Calculated properties

r²SCAN+rVV10 predicts that H2O adsorbed on a full inhibitor layer of butanoic acid (bound by nPrCOOH + OH* → C4H7O2* + H2O; 3.4 per nm²) on amorphous SiO2 surface with an OH density of 4.1 nm⁻² (1.45 nm² surface unit cell) (remark: one patch of a glass that a learned potential made; the slab has a lower form) has a change in the surface-normal dipole moment per cell on adsorption, positive if its positive end is on the vacuum side of -0.01 e Å, a ZPVE contribution to the adsorption energy of 0.10 eV and a molar entropy of adsorption (harmonic) at 250 °C and 1 bar of -144 J/(mol K).

r²SCAN+rVV10 predicts that tetrakis(dimethylamido)hafnium adsorbed on a full inhibitor layer of (dimethylamino)dimethyl(3,3,3-trifluoropropyl)silane (bound by SiMe2(C2H4CF3)(NMe2) → SiC6H13NF3* + CH3*; 1.3 per nm²), less one molecule per cell, on clean tungsten (110) surface (1.48 nm² surface unit cell) (remark: not checked against measurements) has a molecular ΔE_ads (negative for binding) of -2.94 eV.